{"formula": "H-terminated Si0.5Ge0.5(100)-(2×1) with one H per dimer atom", "case": "etch step (*GeH)(*Si)2SiH + H2O(g) → (*Si)2SiH(OH) + *GeH2 (H2O breaking the Si-Ge dimer bond), at the Si that starts bonded to H at 1.49, Si at 2.35, Si at 2.36 and Ge at 2.46 Å, whose 2.46 Å bond breaks, 1.22 nm² cell", "xc": "RPBE//r²SCAN+rVV10", "remark": "not checked against measurements; one random arrangement of the alloy", "reactant adsorption energy (negative if bound) [eV]": 0.08, "E(product) − E(separated reactants) [eV]": -0.21}
{"formula": "a-Si3N4 with 4.3 NH2/nm² and 4.3 NH/nm²", "case": "reaction RuCpEt(CO)2 → RuC9H10O2* (in which the surface's Si-N bond parts; RuCpEt(CO)2 = dicarbonyl(cyclopentadienyl)(ethyl)ruthenium) at a full inhibitor layer of acetic acid (bound by AcOH + NH2* → C2H3O2* + NH3; 4.3 per nm²), less one molecule per cell,, 1.16 nm² cell", "xc": "r²SCAN+rVV10", "remark": "one patch of a glass that a learned potential made; the slab has a lower form", "Bader charge on the reacting Si atom in the transition state [e]": 3.18, "Bader charge on the reacting N atom in the transition state [e]": -1.65, "Bader charge on the reacting C atom in the transition state [e]": 0.99, "Bader charge on the reacting O atom in the transition state [e]": -1.29}
{"formula": "the gas-phase dissociative ionization e⁻ + VH2 → VH + H⁺ + 2 e⁻", "xc": "B2GP-PLYP-D3(BJ)//ωB97X-D3(BJ)", "remark": "not checked against measurements", "thermochemical reaction threshold ΔE(0 K) [eV]": 16.00}
{"formula": "H_i in a-In-Ga-Zn-O (In:Ga:Zn = 3:1:2)", "case": "168-atom sample no. 3", "xc": "DFT-r2SCAN", "remark": "a learned potential made the glass; not checked against measurements; the RPA puts such levels lower in energy; the trap may ionise in a larger cell", "energy of the conduction band minimum relative to the (+1/-1) transition level, between each charge state's most favourable site [eV]": -0.83}